Computed values

vdW-DF3-opt2 run on RbCaF3 [Pnma, #62] finished: density = 3.48 g/cm³, energy above competing phases = -12 meV/atom; vs experiment: RbCaF3 (cubic perovskite, Pm-3m): density = 3.429 g/cm³ (298 K, X-ray density)
r2SCAN run on BaMg3Cd2 [P6/mmm, #191] finished: share of sunlight that a flat surface absorbs = 30 %, plasmonic quality −ε1/ε2 at 250 nm = 1.30, reflectance at 250 nm = 59 %, transmittance of daylight through a film 10 nm thick = 27 %, contrast of the reflectance between polarisations at 250 nm = 4 points, ratio of the second-greatest to the greatest of the three principal plasma energies = 0.88
r2SCAN run on LaIr2Ge2 [I4/mmm] finished: volume = 18.7 Å³/atom
r2SCAN run on RaSrHg [I4mm] finished: computed band gap = 0.00 eV
r2SCAN run on LiNiZnSb [F-43m, #216] finished: density = 7.20 g/cm³, energy above competing phases = 176 meV/atom, cohesive energy = 2.80 eV/atom, states at Fermi level = 0.25 per eV per atom
rev-vdW-DF2 run on Cs4HgTeF4 [P3m1, #156] finished: volume = 29.5 Å³/atom
r²SCAN+rVV10 run on AcN [Fm-3m, #225] finished: net magnetic moment = 0.00 μB/atom
r²SCAN+rVV10 run on ZnGeSbP [Cc, #9] finished: volume = 23.5 Å³/atom
r2SCAN run on K2BaPt3P3 [P-6m2, #187] finished: ratio of the second-greatest to the greatest of the three principal plasma energies = 1
r²SCAN with independent particles and r²SCAN's gap, where absorption reaches 1 per μm run on Ba2ZnAs2 [Ibam] (remark: by direct transitions alone, 0.20 eV above the indirect gap) finished: photon energy at which absorption reaches 1 per μm = 1.16 eV
r2SCAN run on CaMgSi2N4 [I-4, #82] finished: density = 3.25 g/cm³, energy above competing phases = 73 meV/atom, cohesive energy = 5.36 eV/atom
PBEsol run on Th3PbC [Pm-3m] finished: volume = 25.5 Å³/atom